According to r2SCAN with HSE06 band edges, Si on Zr's site in ZrO2 (space group Pca21) (remark: a further charge may be stable) has a most positive stable charge of 0.00 e and a lower end of the stable charge-state range of -2 e.
According to DD-RSH-CAM, Ge on the Y site in cubic Y2O3 (Wyckoff 8a site, 6-fold coordinated by O, mean neighbour distance 2.28 Å) (remark: this method missed its lab check) has a most positive stable charge of 1 e and a lower end of the stable charge-state range of -1 e.
At the HSE level, interstitial Ni in B4C (space group Cm) (remark: a lower state may be missing; a charge may not be stable; this method missed its lab check) shows a most positive stable charge of 2 e and a lower end of the stable charge-state range of -2 e.
At the HSE level, Zr on Ta's site in B-Ta2O5 (space group C2/c) shows a most positive stable charge of 1 e and a lower end of the stable charge-state range of -1 e.
At the DD-RSH-CAM level, Ti on the W site in 2H-WSe2 (remark: a lower state may be missing; this method missed its lab check) shows a most positive stable charge of 0.00 e.
According to DD-RSH-CAM, interstitial Li in ZnInGaO4 (space group R3m) (remark: a lower state may be missing; this method missed its lab check) has a most positive stable charge of 1 e and a lower end of the stable charge-state range of 0.00 e.
According to r2SCAN with HSE06 band edges, In on Y's site in rhombohedral YOF (space group R-3m) (remark: a further charge may be stable) has a most positive stable charge of 0.00 e and a lower end of the stable charge-state range of -2 e.
At the DD-RSH-CAM level, Zn on the Zr site in orthorhombic ordered Hf0.5Zr0.5O2 (space group Cmmm) shows a most positive stable charge of 3 e and a lower end of the stable charge-state range of -2 e.
According to HSE, Rh on the W site in 2H-WS2 (space group P6_3/mmc) (remark: a charge may not be stable) has a most positive stable charge of 1 e.
According to DD-RSH-CAM, B on the Sr site in tausonite (SrTiO3) (remark: this method missed its lab check) has a most positive stable charge of 1 e and a lower end of the stable charge-state range of 0.00 e.
At the HSE level, a Mg interstitial defect in zincblende CdS (space group F-43m) (remark: a further charge may be stable; a lower state may be missing; this method missed its lab check) shows a most positive stable charge of 2 e and a lower end of the stable charge-state range of 0.00 e.
According to HSE, K on the Si site in 4H-SiC (space group P6_3mc) (Wyckoff 2a site, 4-fold coordinated by C, mean neighbour distance 1.88 Å) has a most positive stable charge of 1 e and a lower end of the stable charge-state range of -3 e.
According to r2SCAN with HSE06 band edges, a F substitutional in Ge (remark: a further charge may be stable; this method missed its lab check) has a most positive stable charge of 0.00 e.
According to DD-RSH-CAM, B on the Ge site in hexagonal GeO2 (remark: the carriers may be the host's own; a charge may not be stable; this method missed its lab check) has a most positive stable charge of 1 e.
According to HSE, interstitial Ta in HfO2 (space group Pca21) (remark: a lower state may be missing; a further charge may be stable; this method missed its lab check) has a most positive stable charge of 5 e and a lower end of the stable charge-state range of -1 e.
According to HSE, W on Pb's site in Pb2ZrTiO6 (space group R3m) (on the 3a site with 9 O neighbours at a mean 2.77 Å) (remark: a further charge may be stable) has a most positive stable charge of 4 e and a lower end of the stable charge-state range of -4 e.
At the r2SCAN with HSE06 band edges level, Be on the Ga site in GaAs (remark: this method missed its lab check) shows a most positive stable charge of 0.00 e and a lower end of the stable charge-state range of -1 e.
According to r2SCAN+rVV10 with HSE06 band edges, Ta on the In site in cubic ordered In0.75Al0.25As (space group P-43m) (ordered alloy) has a most positive stable charge of 2 e and a lower end of the stable charge-state range of 0.00 e.
At the HSE level, Li on the Ge site in zincblende Ge0.5Si0.5 (space group F-43m) (remark: a charge may not be stable) shows a most positive stable charge of 1 e and a lower end of the stable charge-state range of -3 e.
According to DD-RSH-CAM, C on the Te site in ZnTe (remark: a further charge may be stable) has a most positive stable charge of 0.00 e and a lower end of the stable charge-state range of -2 e.
At the r2SCAN with HSE06 band edges level, a Ni interstitial defect in sinoite (Si2ON2) (remark: a lower state may be missing) shows a most positive stable charge of 2 e and a lower end of the stable charge-state range of -2 e.
At the DD-RSH-CAM level, Sb on the Mo site in 2H-MoTe2 (space group P6_3/mmc) (remark: this method missed its lab check) shows a most positive stable charge of 1 e.
According to HSE, Re on the Ge site in alpha-GeTe (remark: a charge may not be stable; this method missed its lab check) has a most positive stable charge of 2 e.
According to HSE, Pt on the Al site in CuAu-I Ga0.5Al0.5As (ordered alloy) has a most positive stable charge of 1 e and a lower end of the stable charge-state range of -2 e.